DFT results

Q: What does PBE+D3(BJ) give for wurtzite InP ((0001) biaxial strain, ε = -2%)?
A: The energy relative to the unstrained cell is 9.031 meV/atom and the mean in-plane stress, positive in tension is -2.863 GPa.

Q: What does BKS (force field) give for alpha-quartz SiO₂ ((11-20) biaxial strain, ε = +2%)?
A: The energy relative to the unstrained cell is 3.445 meV/atom and the mean in-plane stress, positive in tension is 2.112 GPa.

Q: What does MACE-MPA-0 (machine-learned potential) give for hexagonal BaMnO₃ [P6₃cm] (+1% axial strain in the [0001] direction)?
A: The energy relative to the unstrained cell is 0.959 meV/atom and the uniaxial stress, positive in tension is 2.101 GPa.

Q: What does GGA-PBE give for FeSeS [Pmn21] (+2.4% biaxial strain in the (100) plane)?
A: The energy relative to the unstrained cell is 14.40 meV/atom and the mean in-plane stress, positive in tension is 5.976 GPa.

Q: What does GGA-PBEsol give for Co2PtNi2 [R3m] (+2.4% biaxial strain in the (0001) plane) (remark: doubtful)?
A: The energy relative to the unstrained cell is 19.70 meV/atom.

Task: estimate the PET-MAD-S 1.6 (machine-learned potential) result for monoclinic Ti₃MoSi₄ [Pm] (+2% axial strain in the [010] direction).
Answer: energy relative to the unstrained cell 2.864 meV/atom and uniaxial stress, positive in tension 3.199 GPa

Task: estimate the MACE-MPA-0 (machine-learned potential) result for orthorhombic Fe₃Ni₃O₈ [Imm2] (-0.8% axial strain in the [001] direction).
Answer: energy relative to the unstrained cell 0.289 meV/atom and uniaxial stress, positive in tension -1.043 GPa

Q: What does Stillinger-Weber (force field) give for zinc-blende ZnS [F-43m] (-0.8% axial strain in the [110] direction)?
A: The energy relative to the unstrained cell is 0.258 meV/atom and the uniaxial stress, positive in tension is -0.541 GPa.

Q: What does PET-OMat-S (machine-learned potential) give for rhombohedral TaVMoC₂ [R3m] (+4.5% axial strain in the [1-100] direction)?
A: The energy relative to the unstrained cell is 23.58 meV/atom and the uniaxial stress, positive in tension is 14.28 GPa.

Q: What does GGA-PBE give for orthorhombic InGaTe₂ [I222] ((001) biaxial strain, ε = -0.8%)?
A: The energy relative to the unstrained cell is 0.621 meV/atom and the mean in-plane stress, positive in tension is -0.382 GPa.

Task: estimate the PET-OMat-S (machine-learned potential) result for monoclinic TaMoCo₃Ni₃ [Pm] ((001) biaxial strain, ε = -0.75%).
Answer: energy relative to the unstrained cell 1.904 meV/atom and mean in-plane stress, positive in tension -3.312 GPa

Task: estimate the GGA-PBEsol result for hexagonal La₃Ag₃Si₂Ge [P-6] ((0001) biaxial strain, ε = +1%).
Answer: energy relative to the unstrained cell 1.437 meV/atom and mean in-plane stress, positive in tension 1.097 GPa

Q: What does r²SCAN give for half-Heusler TiCoAs [F-43m] (strained +4.5% in shear between [001] and [110])?
A: The energy relative to the unstrained cell is 9.310 meV/atom and the shear stress is 4.588 GPa.

Task: estimate the GGA-PBE result for tetragonal Cu₆InSn [P4/mmm] ((001) biaxial strain, ε = -1%) (remark: doubtful).
Answer: energy relative to the unstrained cell 1.484 meV/atom

Q: What does GGA-PBEsol give for hexagonal SrGa₂ [P6/mmm] (-4.5% axial strain in the [1-100] direction) (remark: doubtful)?
A: The energy relative to the unstrained cell is 20.33 meV/atom.

Q: What does Stillinger-Weber (force field) give for rhombohedral HgZn₄S₅ [R3m] (strained +3.6% in shear between [0001] and [11-20])?
A: The energy relative to the unstrained cell is 1.837 meV/atom and the shear stress is 0.811 GPa.